Simulation summary

formula; space group; lab value; functional; result
Ba1 Mg1 Sn1; #62; -; r²SCAN shifted to the HSE06 gap; "computed offset of the absorption onset above the band gap 0.08 eV; direct absorption edge (α = 10 μm⁻¹) 1.08 eV; α_direct at λ = 589 nm 59 per μm; ideal PCE at 0.5 μm absorber thickness (direct transitions only) 1.7 %"
In2 Np1 O8 Sc1; #65; -; r2SCAN meta-GGA; heat of formation -2.51 eV/atom
As2 Ca1 Eu2 O1 Yb1; #71; -; HSE06 hybrid DFT; computed band-gap energy 0.10 eV
C14H18Br2N2O2; #14; -; r²SCAN + SOC; "valence-band spin splitting 0.00 meV; valence-band spin-splitting coefficient α 0.00 eV Å; conduction-band spin splitting 0.00 meV; spin-splitting parameter α of the conduction band 0.00 eV Å"
L21 Co2ZnGe; -; -; r2SCAN meta-GGA; "average net Bader charge per Co atom -0.16 e; average net Bader charge per Zn atom 0.34 e; average net Bader charge per Ge atom -0.02 e"
Ca1 Pt8 Y3; #156; -; r2SCAN meta-GGA; "ω_p 2.91 eV; rms band velocity at the Fermi level 3.43 ×10⁵ m/s; resistivity–mean free path product (ρλ) 21.4 ×10⁻¹⁶ Ω m²; smallest intraband plasma frequency 2.83 eV; largest principal plasma frequency 3.07 eV; ρλ product along the best axis 19.4 ×10⁻¹⁶ Ω m²"
Ba2 Ga1 Pt3; #25; -; r2SCAN meta-GGA; average volume per atom 26.2 Å³ per atom
As1 Fe1 S1; #14; band gap = 0.78 eV; HSE06 hybrid DFT; computed band-gap energy 1.28 eV